DFT results

1. tetragonal CrPd₁₄Te (space group No. 123): r2SCAN meta-GGA states at Fermi level with spin-orbit coupling 1.16 per eV per atom
2. tetragonal Hf₄NbSn₃ (space group No. 140): r2SCAN meta-GGA states at Fermi level with spin-orbit coupling 0.68 per eV per atom